First-principles data

Crystal	Space group	Case	Theory	Defect formation enthalpy ΔHf [eV]
Lu2O2Se	P6_3/mmc	neutral O_i center, 30-atom cell, from the pure elements	PBEsol	-0.32